Simulation summary

According to harmonic transition-state theory on RPBE//rev-vdW-DF2, the reaction O2* → 2 O* on Ru(0001) precovered with 1.3 chd per nm² (1.59 nm² cell, chd: 1,3-cyclohexadiene) (remark: the search may have missed a lower arrangement of the layer; any barrier to entering the layer is left out; the saddle is mainly another motion than the bond's breaking) has a log10 of the reaction probability per collision from the gas (300 °C, if the layer doesn't block it) of 0.0.

At the ωB97M-V/SMD//B3LYP-D4 with 12 explicit outer waters level, aqueous [Cu(SO4)2]³⁻ (linear, singlet, ligand bound by 2 sulfuryl O; ligand, in any protonation state: sulfate) shows a total intrinsic atomic orbital charge on the outer waters of -0.70 e.